Computed values

SSb2Se2 (space group R3m), freestanding sheet, 2L by r²SCAN+D3(BJ) => effective mass of electrons 0.14 m0
platinum disulfide (space group R-3m) by HSE06+D3 (remark: doubtful) => effective mass of electrons 0.35 m0